Computed values

compound  symmetry  method  remark  result  expt.
SrCaBi  P4/nmm, No. 129  r2SCAN+rVV10  -  absorption cross section per particle volume (C_abs/V) for a small sphere immersed in water, 400 to 700 nm 8.4 μm²/μm³; absorption cross section per particle volume (C_abs/V) for a small sphere immersed in water, 700 to 1350 nm 4.1 μm²/μm³  -
In4Sn5Bi  P4/mmm  r2SCAN  -  In 5s orbital occupancy per atom 1.4; EF-referenced center of mass of the occupied In 5s partial DOS -4.41 eV; In 5p orbital occupancy per atom 1.7; EF-referenced center of mass of the occupied In 5p partial DOS -4.10 eV; Sn 5s orbital occupancy per atom 1.7; EF-referenced center of mass of the occupied Sn 5s partial DOS -6.47 eV  -
La2Sc4Sn3O2  I4/mmm  r2SCAN  -  CIELAB lightness 70; CIELAB a* (+ red, − green) 0.00; b* (CIELAB color) 4; colour coordinate C* (CIELAB) 4  -
P2S3  P2_1/c, No. 14  r2SCAN+rVV10  -  elastic constant C11 27.4 GPa; elastic constant C12 1.4 GPa; elastic constant C13 26.4 GPa; elastic constant C22 25.4 GPa; elastic constant C23 10.9 GPa; elastic constant C33 110 GPa  -
Na3NdEr2Te6  C2/m, No. 12  r2SCAN+rVV10  -  E_form -1.56 eV/atom  -
Na2Ca2Ta3O10  I4/mmm  r2SCAN  -  avg. Bader charge (Na) 0.90 e; avg. Bader charge (Ca) 1.64 e; avg. Bader charge (Ta) 2.87 e; avg. Bader charge (O) -1.37 e  -
PbTe  P6_3/mmc, No. 194  r2SCAN+rVV10  -  conduction-band effective mass parallel to the ab plane 0.30 m_e; electron effective mass along c 0.12 m_e  PbTe (halite, Fm-3m): electron mass 0.21 m_e (density-of-states)
scheelite-type NaNdMo2O8  -  r2SCAN  4f levels left out  convex hull distance ΔE_hull 0.0 meV/atom; theoretical density 5.04 g/cm3  -